compound & symmetry & method & ΔH$_f$ [eV atom⁻¹] \\
\hline
BaMg$_3$TiN$_4$ & P-1, No. 2 & DFT-r2SCAN & -1.19 \\
K2Zn3F8 & C2/m & DFT-r2SCAN & -2.73 \\